Calculated properties

formula	space group	method	result
ScNiBN	P4/nmm	r²SCAN	⟨q$_{Bader}$⟩(Sc) 1.83 e; ⟨q$_{Bader}$⟩(Ni) -0.20 e; ⟨q$_{Bader}$⟩(B) 0.48 e; ⟨q$_{Bader}$⟩(N) -2.11 e
Ca$_{2}$NiPdZn	Imm2	r²SCAN	⟨q$_{Bader}$⟩(Ca) 1.31 e; ⟨q$_{Bader}$⟩(Ni) -0.92 e; ⟨q$_{Bader}$⟩(Pd) -1.34 e; ⟨q$_{Bader}$⟩(Zn) -0.36 e
SrNiCuSi	P$\bar{6}$m2	r²SCAN	⟨q$_{Bader}$⟩(Sr) 1.35 e; ⟨q$_{Bader}$⟩(Ni) -0.61 e; ⟨q$_{Bader}$⟩(Cu) -0.43 e; ⟨q$_{Bader}$⟩(Si) -0.31 e
Ca$_{3}$B$_{2}$N$_{4}$	Immm	r²SCAN	⟨q$_{Bader}$⟩(Ca) 1.54 e; ⟨q$_{Bader}$⟩(B) 2.05 e; ⟨q$_{Bader}$⟩(N) -2.18 e
BaNi(SO$_{4}$)$_{2}$	C2/m	r2SCAN+U	⟨q$_{Bader}$⟩(Ba) 1.73 e; ⟨q$_{Bader}$⟩(Ni) 1.48 e; ⟨q$_{Bader}$⟩(S) 4.09 e; ⟨q$_{Bader}$⟩(O) -1.42 e
brezinaite (Cr$_{3}$S$_{4}$)	C2/m	r²SCAN	⟨q$_{Bader}$⟩(Cr) 1.34 e; ⟨q$_{Bader}$⟩(S) -1.00 e
La$_{2}$Pd$_{3}$Al$_{9}$	C2/c	r²SCAN	⟨q$_{Bader}$⟩(La) 1.15 e; ⟨q$_{Bader}$⟩(Pd) -2.96 e; ⟨q$_{Bader}$⟩(Al) 0.73 e
MgCo$_{6}$P$_{4}$	P$\bar{6}$m2	r²SCAN	⟨q$_{Bader}$⟩(Mg) 1.68 e; ⟨q$_{Bader}$⟩(Co) 0.13 e; ⟨q$_{Bader}$⟩(P) -0.62 e
Ba$_{2}$AgAu$_{4}$Si$_{3}$	P$\bar{4}$m2	r²SCAN	⟨q$_{Bader}$⟩(Ba) 1.32 e; ⟨q$_{Bader}$⟩(Ag) -0.01 e; ⟨q$_{Bader}$⟩(Au) -0.85 e; ⟨q$_{Bader}$⟩(Si) 0.26 e
Ir2NiGa	P4/mmm	r²SCAN	⟨q$_{Bader}$⟩(Ir) -0.63 e; ⟨q$_{Bader}$⟩(Ni) 0.37 e; ⟨q$_{Bader}$⟩(Ga) 0.89 e
Co$_{5}$Zn$_{2}$SiB$_{2}$	P4/mbm	r²SCAN	⟨q$_{Bader}$⟩(Co) -0.17 e; ⟨q$_{Bader}$⟩(Zn) 0.55 e; ⟨q$_{Bader}$⟩(Si) 0.38 e; ⟨q$_{Bader}$⟩(B) -0.32 e
SrLa$_{4}$Zn$_{5}$	P4/mmm	r²SCAN	⟨q$_{Bader}$⟩(Sr) 1.24 e; ⟨q$_{Bader}$⟩(La) 1.12 e; ⟨q$_{Bader}$⟩(Zn) -1.14 e
C$_{15}$H$_{13}$ClN$_{4}$O	P$\bar{1}$	r2SCAN+rVV10	⟨q$_{Bader}$⟩(C) 0.21 e; ⟨q$_{Bader}$⟩(H) 0.13 e; ⟨q$_{Bader}$⟩(O) -1.28 e; ⟨q$_{Bader}$⟩(N) -0.82 e; ⟨q$_{Bader}$⟩(Cl) -0.27 e
La$_{2}$Ni$_{4}$Zn$_{5}$	Fmmm	r²SCAN	⟨q$_{Bader}$⟩(La) 1.41 e; ⟨q$_{Bader}$⟩(Ni) -0.55 e; ⟨q$_{Bader}$⟩(Zn) -0.13 e
MgCr$_{3}$O(PO$_{4}$)$_{3}$	P2$_{1}$/m	r2SCAN+U	⟨q$_{Bader}$⟩(Mg) 1.81 e; ⟨q$_{Bader}$⟩(Cr) 1.96 e; ⟨q$_{Bader}$⟩(P) 3.89 e; ⟨q$_{Bader}$⟩(O) -1.49 e
Sr$_{2}$Ni$_{12}$Ge$_{7}$	P$\bar{6}$	r²SCAN	⟨q$_{Bader}$⟩(Sr) 1.32 e; ⟨q$_{Bader}$⟩(Ni) -0.15 e; ⟨q$_{Bader}$⟩(Ge) -0.12 e
Sn3O2F2	Pnma	r2SCAN+rVV10	⟨q$_{Bader}$⟩(Sn) 1.43 e; ⟨q$_{Bader}$⟩(O) -1.33 e; ⟨q$_{Bader}$⟩(F) -0.81 e
Nd$_{2}$AlO$_{3}$N	I4mm	r²SCAN	⟨q$_{Bader}$⟩(Nd) 2.07 e; ⟨q$_{Bader}$⟩(Al) 2.57 e; ⟨q$_{Bader}$⟩(O) -1.58 e; ⟨q$_{Bader}$⟩(N) -1.99 e
SiAs	R$\bar{3}$m	r2SCAN+rVV10	⟨q$_{Bader}$⟩(Si) 0.90 e; ⟨q$_{Bader}$⟩(As) -0.90 e
KNaV$_{4}$O$_{9}$·2H$_{2}$O	C2/c	r2SCAN+U	⟨q$_{Bader}$⟩(K) 0.89 e; ⟨q$_{Bader}$⟩(Na) 0.90 e; ⟨q$_{Bader}$⟩(V) 2.10 e; ⟨q$_{Bader}$⟩(O) -1.15 e; ⟨q$_{Bader}$⟩(H) 0.62 e
ZrVPt$_{6}$	P4/mmm	r²SCAN	⟨q$_{Bader}$⟩(Zr) 1.95 e; ⟨q$_{Bader}$⟩(V) 1.41 e; ⟨q$_{Bader}$⟩(Pt) -0.56 e
La$_{2}$Cu$_{3}$Ga$_{5}$	P$\bar{4}$m2	r²SCAN	⟨q$_{Bader}$⟩(La) 1.49 e; ⟨q$_{Bader}$⟩(Cu) -0.44 e; ⟨q$_{Bader}$⟩(Ga) -0.33 e
Y2FeNi9	Cmmm	r²SCAN	⟨q$_{Bader}$⟩(Y) 1.73 e; ⟨q$_{Bader}$⟩(Fe) 0.16 e; ⟨q$_{Bader}$⟩(Ni) -0.40 e
Na$_{3}$B$_{7}$O$_{12}$	P$\bar{1}$	r²SCAN	⟨q$_{Bader}$⟩(Na) 0.90 e; ⟨q$_{Bader}$⟩(B) 2.43 e; ⟨q$_{Bader}$⟩(O) -1.64 e